Simulation summary

tetragonal Mn₂Pd₃ [I4/mmm]; HSE06 (remark: not the ground state); DOS within ~0.2 eV of EF: 0.268 states/eV per atom; spin polarization near EF: -16.60 %; maximum local spin moment: 4.412 μ_B [experimental value: Mn2Pd3 (phase not stated): ordered moment 4.1 μB (for Mn, neutron diffraction)]
Zr5TiGa2C2 [Amm2]; r2SCAN; average bond length from Zr to its 2 closest atoms: 2.301 Å
rhombohedral Zn₅S₂SeTe₂(11-20) slab [R3m], 8.1 Å thick film; r²SCAN+SOC (remark: doubtful: it includes the strain energy of another functional's geometry); surface formation energy: 0.26 J m-2
monoclinic Ir₄Co₈NiPt [C2]; vdW-DF2; DOS within ~0.4 eV of EF: 1.498 states/eV per atom; spin polarization near EF: -16.91 %; maximum local spin moment: 1.584 μ_B